DFT results

antifluorite Mg2Ge in Fm-3m (-1% biaxial strain in the (111) plane) was studied in optB88-vdW, where its calculated minimum direct band gap equals 1.171 eV. Experiment gives unstrained Mg2Ge (Fm-3m) a smallest direct gap of 1.64 eV.

Within HISS, N2 Pt1 in Pa-3 (-1.6% biaxial strain in the (001) plane) is found to have a calculated minimum direct band gap of 3.691 eV.

Within vdW-DF-cx, Cd4Se3Te in Cm (-1.2% biaxial strain in the (100) plane) is found to have a calculated minimum direct band gap of 0.439 eV.

Within r²SCAN, Au1 Br1 Cu1 I1 in P3m1 is found to have a calculated minimum direct band gap of 0.320 eV.

Within HSE06, Ag1 Hg1 I1 S1 in Pmma (+1.6% biaxial strain in the (001) plane) is found to have a calculated minimum direct band gap of 2.410 eV and a hole effective mass (harmonic mean over directions) of 1.325 m_0.

Within HSE06, Bi2 Ca1 Hf1 O6 in P-6m2 is found to have a calculated minimum direct band gap of 1.699 eV.

C10H5ClO3 in P-1 (at 4 GPa) was studied in r²SCAN+D3(BJ), where its calculated minimum direct band gap equals 2.553 eV.

Within r²SCAN, B1 I3 in P6_3/m (at 8 GPa) is found to have a calculated minimum direct band gap of 2.220 eV.

As1 S1 in C2/c was studied in HSE06+D3(BJ), where its calculated minimum direct band gap equals 2.545 eV.

F5 I1 in Cmc2_1 (at 3 GPa) was studied in CAM-B3LYP, where its calculated minimum direct band gap equals 9.333 eV.

Within r²SCAN, NaAlSe2 in I-42d is found to have a calculated minimum direct band gap of 3.356 eV.

Within HSE06, Sn2 Sr1 Te3 in P-3m1 is found to have a calculated minimum direct band gap of 1.057 eV, a hole effective mass (harmonic mean over directions) of 0.188 m_0, a G_VRH of 25.12 GPa, a modulus of elasticity (Hill average) of 62.42 GPa, an elastic modulus C11 of 71.14 GPa and an elastic modulus C12 of 18.00 GPa.

Zn4O3S in I-42m (+1.6% uniaxial strain along [110], other dimensions held) was studied in GLLB-SC, where its calculated minimum direct band gap equals 2.167 eV.

rutile SnO2 in P42/mnm (-2.25% biaxial strain in the (100) plane, other dimensions held) was studied in HSE06, where its calculated minimum direct band gap equals 3.502 eV, its hole effective mass (harmonic mean over directions) equals 1.371 m_0, its strain energy equals 20.98 meV per atom and its half-trace of the in-plane stress tensor (compression negative) equals -12.41 GPa. In experiments on unstrained SnO2 (rutile, P42/mnm), the band gap is 3.5 eV.

Within HSE12s, ordered Sn0.5Ge0.5S0.5Se1.5 in P3m1 (+2.4% biaxial strain in the (0001) plane, other dimensions held) is found to have a calculated minimum direct band gap of 1.114 eV.

F3 O3 Rb3 Te1 in R3 (on the lattice of Cs3TeO3F3) was studied in r²SCAN0, where its calculated minimum direct band gap equals 5.364 eV.

Within PBE0@PBE, Hg3Mg5S7Se in P3m1 (+2% biaxial strain in the (0001) plane, other dimensions held) is found to have a calculated minimum direct band gap of 2.128 eV.

Within B3PW91, Hg1 Mo1 O4 in P2/c is found to have a calculated minimum direct band gap of 3.587 eV and a median optical transition energy of 6.857 eV.

Cl6 In1 Pb1 Sc1 in P312 was studied in Hartree-Fock, where its calculated minimum direct band gap equals 10.13 eV.

Within LDA, C10H12N2S4 in P-1 is found to have a calculated minimum direct band gap of 2.787 eV.

Within HSE06, Mg1 Pb2 S1 Se2 in I4mm is found to have a calculated minimum direct band gap of 1.557 eV.

Al1 La1 O1 Si1 in P6_3mc (at 5 GPa) was studied in mTASK, where its calculated minimum direct band gap equals 1.771 eV.

Within PBEsol, B2AsBi in R3m (+1% uniaxial strain along [11-20]) (remark: doubtful: the gap is so narrow that the bands may be crossed or inverted) is found to have a calculated minimum direct band gap of 0.095 eV.

Within LC-ωPBE, Al2 Ba1 Hf1 O6 in R-3 is found to have a calculated minimum direct band gap of 11.05 eV.